Calculated properties

r2SCAN+rVV10 predicts that MnAl(001) grown on AlAs(100) (remark: this method failed a lab check: work of separation) has a separation work of 2.39 J m-2.

r²SCAN predicts that NiSi2 on Si(110), with segregated Li has an interfacial energy of 0.53 J m-2.

r2SCAN with HSE06 band edges predicts that the α-FeSi2/AlGaSb2(001) interface (remark: this method failed a lab check: a barrier's change between two contacts on one III–V crystal; this method failed a lab check: a barrier's change between two nitrides or other such compounds on Si or Ge) has an n-type Schottky barrier of 0.45 eV and a p-type Schottky barrier of 0.40 eV.

r2SCAN+rVV10 predicts that Zn(0001) on Si-ended La2SiO5(010) (X1 oxyorthosilicate structure) has an interfacial distance of 2.29 Å.

r2SCAN+rVV10 with HSE06 band edges gives NiAl(110) on a BaI2(001) substrate (remark: this method failed a lab check: a barrier's change between two metals on one substrate) an n-type Schottky barrier of 1.77 eV and a p-type Schottky barrier of 2.13 eV.

r²SCAN gives amorphous Al0.6Ta0.4O1.9/ML MoS2 (remark: a learned potential made the glass; this method failed its lab check) a ρ (insulator) of 4.990 g/cc and a relative permittivity of the insulating film at optical frequencies of 3.123.

r2SCAN+rVV10 gives CuGaTe2(110) grown on LaOF(100) a separation work of 1.01 J m-2, a smallest cross-interface atomic separation of 1.87 Å and an interface dipole (ID) of 2.52 eV.

r2SCAN+rVV10 with HSE06 band edges gives a film of ZnTe(110) on BaZrN2(001) a valence band discontinuity ΔEv (positive if higher in the film) of -1.82 eV and a conduction band discontinuity ΔEc (positive if higher in the film) of -1.77 eV.

HSE06 + spin-orbit coupling gives the AlxGa1−xN (x = 0.125)/AlxGa1−xN (x = 0.5625) interface on Al0.125Ga0.875N(0001) a conduction band discontinuity ΔEc (positive if higher in the second layer) of 0.510 eV, a calculated Eg(first layer) of 3.489 eV and a calculated Eg(second layer) of 4.275 eV.

r²SCAN gives AuAl2 on AlGaAs2(110) an interfacial energy of 0.83 J m-2.

r2SCAN with HSE06 band edges predicts that the Mo3Si/In2AsP(001) interface (remark: this method failed a lab check: a barrier's change between two contacts on one III–V crystal; this method failed a lab check: a barrier's change between two nitrides or other such compounds on Si or Ge) has an n-type Schottky barrier of -0.05 eV and a p-type Schottky barrier of 0.81 eV.

r2SCAN+rVV10 predicts that trigonal La2O3(0001) grown on Ag3AsS3(11-20) has a separation work of 0.68 J m-2, a smallest cross-interface atomic separation of 2.14 Å and an interface dipole (ID) of -0.60 eV.

r2SCAN+rVV10 gives MgO(100) grown on BaO(100) a separation work of 0.47 J m-2, a smallest cross-interface atomic separation of 2.13 Å and an interface dipole (ID) of 1.06 eV.

r2SCAN+rVV10 gives Mg(OH)2(0001) grown on IrO2(101) (remark: an idealized interface; this method failed its lab check) a frozen-ion inverse interfacial capacitance of 2.0 m²/F and a ΔEOT in the optical (ion-clamped) limit of 0.7 Å.

r2SCAN+rVV10 with HSE06 band edges gives Cu3Au(111) on ZrO2(101) (tetragonal zirconia structure) an n-type Schottky barrier of 1.81 eV.

r2SCAN+rVV10 predicts that Ir(001) on La2SiO5(100) (X1 oxyorthosilicate structure) (remark: this method failed a lab check: a work of adhesion's change between two substrates) has an ideal work of separation (W_sep) of 1.50 J m-2, a work of adhesion (lesser of the work of separation and twice the metal surface energy) of 1.50 J m-2 and a contact angle of 125 °.

r2SCAN+rVV10 with HSE06 band edges predicts that ML phosphorene/Sb(01-12) (remark: this method failed a lab check: a barrier's change between two contacts, against spectra) has an n-type Schottky barrier of 0.51 eV and a p-type Schottky barrier of 1.007 eV.

r2SCAN+rVV10 predicts that Mo2GaC(0001) grown on K2SiF6(110) (remark: this method failed a lab check: work of separation) has a separation work of 0.57 J m-2.

r2SCAN+rVV10 predicts that a film of CdSiAs2(101) on AgInS2(101), fit 2 (remark: this method missed its lab check) has a valence band discontinuity ΔEv (positive if higher in the film) of 0.10 eV and a conduction band discontinuity ΔEc (positive if higher in the film) of 0.42 eV.

r²SCAN gives the VSn2/Ge(100) interface an interfacial energy of 0.79 J m-2.

r2SCAN+rVV10 gives triclinic HfZrO4(101) grown on NiAl(110) (remark: this method missed its lab check) a clamped-ion relative permittivity of the film in the thickness direction of 4.57.

r2SCAN with HSE06 band edges gives crystalline Zr in contact with amorphous Al2O3, with 7 interfacial O atoms per nm² (remark: a learned potential made the glass; doubtful) a p-type Schottky barrier of 4.758 eV.

r2SCAN+rVV10 with HSE06 band edges gives Cmc21 Gd3GaO6(110) on Cmc21 Si2N2O(110) (remark: 4f levels left out) a valence band discontinuity ΔEv (positive if higher in the film) of -0.51 eV and a conduction band discontinuity ΔEc (positive if higher in the film) of -1.84 eV.

a dielectric-dependent hybrid + spin-orbit coupling gives the β-(AlxGa1−x)2O3 (x = 0.375)/β-Ga2O3 interface on β-Al0.75Ga1.25O3(001) a conduction band discontinuity ΔEc (positive if higher in the second layer) of -0.687 eV, a calculated Eg(first layer) of 5.937 eV and a calculated Eg(second layer) of 5.210 eV.